First-principles data

CH₃CH₂OH on ruthenium(0001) with a chd precoverage of 1.9 per nm², 1.59 nm² cell, chd: 1,3-cyclohexadiene
functional: rev-vdW-DF2
d(O_ads–Ru_surf), shortest: 2.34 Å
max. C-H bond length (adsorbate): 1.11 Å
intra-adsorbate C–C bond length: 1.51 Å
internal C-O bond length of the adsorbate: 1.46 Å
internal O-H bond length of the adsorbate: 0.99 Å